First-principles data

- Ca3SeC3 in P-6m2, #187, (11-20) face, 6.1 Å film: sX-LDA electron affinity 3.09 eV
- MgZrPd2, (110) film, about 9 Å thick, with Zn for the outermost Mg: DFT (PBEsol) (remark: doubtful) density of states within about 0.2 eV of the Fermi level 0.663 states/eV per atom